Calculated properties

With derived from Eliashberg theory (on r²SCAN's linear response, with PBEsol's spin-orbit correction), we obtain for WMo$_2$Re in Fm-3m (spin-orbit: if heavy) a clean-limit depairing current density of 196 MA/cm².